According to DFT-r2SCAN, NaLi2AsS4 (Pmn21) has a net moment of 0.00 μB/atom.
At the DFT-r2SCAN level, P₂SeS₂ (P4₃2₁2) shows an energy of formation of -0.12 eV/atom.
At the DFT-HSE06 level, KI3 (Amm2) shows a calculated band gap of 1.40 eV.
According to DFT-r2SCAN, YbSrSb (I4/mmm) has a net moment of 0.00 μB/atom.
According to GW (G₀W₀@r2SCAN), K₃As (P6₃/mmc) (start: r²SCAN) has a calculated band gap of 0.99 eV.
According to r2SCAN+D4, (P3N3Br2Cl4)(Br2) (Cm) has a calculated band gap of 2.58 eV.
According to DFT-HSE06, BaLu2MgO5 (Immm) has a calculated band gap of 4.42 eV.
At the r2SCAN+rVV10 level, ReNF₄ (I4) shows a volume of 13.4 Å³/atom.
At the DFT-r2SCAN level, RhNb₄Si (P4/mcc) (spin polarisation off) shows a density of 8.31 g/cm³, a cohesive energy of 6.38 eV/atom and a states at Fermi level of 1.08 per eV per atom.
At the DFT-HSE06 level, Fe₃Sm₄GeO₁₂ (P1) (remark: 4f levels left out) shows a calculated band gap of 1.88 eV.
According to r2SCAN+rVV10, GdO₂H (P2₁) has a largest atomic moment of 6.86 μB, a magnetisation of 0.00 T and a lead of parallel spins over the best other order of -5 meV per magnetic atom.
At the r2SCANh level, BeZnSe₂ (P4̄m2) shows a calculated band gap of 3.61 eV.
At the DFT-r2SCAN level, BaB2O3F2 (P63cm) shows an energy of formation of -3.18 eV/atom.
At the r2SCAN+U level, CdNiO3 (P63/mmc) shows a density of 6.78 g/cm³ and an energy above competing phases of 258 meV/atom.
At the r2SCAN+rVV10 level, AgH₄BO₄ (C2) shows a density of 3.88 g/cm³ and a cohesive energy of 4.30 eV/atom.
At the DFT-PBE level, Y2MgPt2 (P4/mbm) shows a density of 8.80 g/cm³, an energy above competing phases of 33 meV/atom, a cohesive energy of 5.23 eV/atom and a states at Fermi level of 0.67 per eV per atom.